r2SCAN predicts that a tungsten interstitial defect in baddeleyite-type hafnia (q = +4) (remark: such values missed their lab check, which had only other elements; the ground state's spin is unsure; the frozen core may make Hf's shifts 10 to 20% too large) has an initial-state chemical shift of the hafnium 4f binding energy for one atom 2.5 Å from the centre of the defect, referenced to the perfect lattice of 0.16 eV, an initial-state chemical shift of the hafnium 4f binding energy for one atom 2.9 Å from the centre of the defect, referenced to the perfect lattice of 0.87 eV, an initial-state Hf 4f core-level binding-energy shift relative to the perfect crystal (single atom 3.0 Å from the defect center, lower value of the 2 inequivalent sites at that distance) of 0.79 eV, an initial-state ΔEB(Hf 4f) w.r.t. perfect crystal (one atom at r = 3.0 Å from defect center, higher-valued of 2 site types at this r) of 0.94 eV, an initial-state chemical shift of the hafnium 4f binding energy for one atom 3.1 Å from the centre of the defect, referenced to the perfect lattice of 0.71 eV and an initial-state chemical shift of the hafnium 4f binding energy for one atom 3.3 Å from the centre of the defect, referenced to the perfect lattice of 0.94 eV.